Within DFT-PBEsol, a neutral O vacancy (next to 2 Al, 1 V and 1 Zn) in orthorhombic AlVZnO4 (Imma, orthorhombic) (calculated in a cell of 28 atoms) is found to have a density of states within about 0.4 eV of the Fermi level of 0.296 states/eV per atom, a spin polarisation near the Fermi level of 98.22 %, a net spin moment of the cell of 8 μB and a largest spin moment on one atom of 1.633 μB.